the (11-22) twin boundary in WC-type WC
functional: r2SCAN
smallest distance between two C atoms: 2.61 Å
minimum C-W distance: 2.16 Å
smallest distance between two W atoms: 2.53 Å

Σ67 (337)[1-10] symmetric tilt grain boundary in rock-salt TiC
functional: r2SCAN
smallest distance between two C atoms: 1.38 Å
minimum C-Ti distance: 2.00 Å
smallest distance between two Ti atoms: 2.88 Å

Σ25 (430)[001] symmetric tilt grain boundary in diamond-cubic C
functional: r2SCAN
smallest C-C interatomic spacing: 1.46 Å